Computed values

| Formula | Functional | Remark | Result |
|---|---|---|---|
| the reaction Cu(cyclo[CH2CH2CHCHCH2CHCHCH])* → Cu* + cyclo[CH2CH2CHCHCH2CHCHCH]* on Cu(111) | harmonic transition-state theory on r2SCAN+rVV10//rev-vdW-DF2 | the same calculation in rev-vdW-DF2 missed its lab check on barriers; DFT didn't follow the whole path | 200 °C forward rate constant, log10(k/s⁻¹) 6.4; 300 °C forward rate constant, log10(k/s⁻¹) 7.4; 400 °C forward rate constant, log10(k/s⁻¹) 8.0; log10 of the reverse reaction rate per site in s⁻¹ at unit coverages and 300 °C 10.9 |
| surface reaction HI(ads) → H(ads) + I(ads) on Si-terminated t-MoSi₂(112), t = tetragonal | harmonic transition-state theory on optB88-vdW//rev-vdW-DF2 | the same calculation in rev-vdW-DF2 missed its lab check on barriers | 200 °C forward rate constant, log10(k/s⁻¹) 11.8; 300 °C forward rate constant, log10(k/s⁻¹) 11.8; 400 °C forward rate constant, log10(k/s⁻¹) 11.8; log10 of the reverse reaction rate per site in s⁻¹ at unit coverages and 300 °C -3.0; log10 γ at 300 °C, γ = reaction probability per gas-surface collision -0.2 |
| surface decomposition of PH₃* to PH₂* + H* on the Al termination of RuAl(100) | harmonic transition-state theory on RPBE//rev-vdW-DF2 | further bonds break past the saddle | 200 °C forward rate constant, log10(k/s⁻¹) 8.1; 300 °C forward rate constant, log10(k/s⁻¹) 9.0; 400 °C forward rate constant, log10(k/s⁻¹) 9.7; log10 of the reverse reaction rate per site in s⁻¹ at unit coverages and 300 °C 1.8; log10 γ at 300 °C, γ = reaction probability per gas-surface collision -6.5 |
| reaction Ti(N(CH3)2)2* + H* → Ti(N(CH3)2)* + HN(CH3)2* on Si/Ti-terminated C54-TiSi2(131) (axes a < b < c) | harmonic transition-state theory on r2SCAN+rVV10//rev-vdW-DF2 | the same calculation in rev-vdW-DF2 missed its lab check on barriers; the saddle has no imaginary mode on a rigid slab; the surface itself rearranges; the saddle is only one stage's, and another may be higher; DFT didn't follow the whole path | lg(k_f/s⁻¹) at 200 °C, site-normalised, unit coverages -3.7; lg(k_f/s⁻¹) at 300 °C, site-normalised, unit coverages -0.9; lg(k_f/s⁻¹) at 400 °C, site-normalised, unit coverages 1.0; log10 of the reverse reaction rate per site in s⁻¹ at unit coverages and 300 °C 7.9 |